First-principles data

[RPBE//r2SCAN+rVV10] α-quartz SiO2 (0001), 9.7 F/nm², etch step (*O)SiF3 + Cl(g) → *O• + SiClF3(g) (Cl• breaking the last Si-O back bond, from the Si side; once the site has reacted with 1 HF), A = 1.44 nm² per surface cell (remark: not checked against measurements): desorption energy of the gaseous product = -0.25 eV
[HSE06-D3(BJ)//r2SCAN+rVV10] otherwise clean (110)-oriented InAs surface, reaction C2H5* → H* + C2H4(g) (β-hydride elimination; the group's β H atom goes to a surface As atom that is three or more bonds from its site) at two bonded surface atoms (In-C2H5 and bare As), lateral cell area of 1.57 nm² (remark: not checked against measurements): desorption energy of the gaseous product = 0.58 eV
[rev-vdW-DF2//r2SCAN+rVV10] (10-10) face of GaN with all outermost Ga singly NH2-terminated and all outermost N singly H-terminated, reaction N-H* + Ti(NMe2)4 → N-Ti(NMe2)3* + HNMe2 (first ligand exchange), lateral cell size 0.99 nm² (remark: not checked against measurements; includes a rearrangement after desorption): desorption energy of the gaseous product = -0.22 eV
[r2SCAN+rVV10] clean wurtzite ZnO(10-10) surface, etch step *OH + *OH → *O + H2O(g) (H2O forming from OH and a neighbouring OH; once the site has reacted with 2 HF), 1.34 nm² slab model (remark: not checked against measurements; a better way to the gas may need less; includes a rearrangement after desorption): desorption energy of the gaseous product = 1.59 eV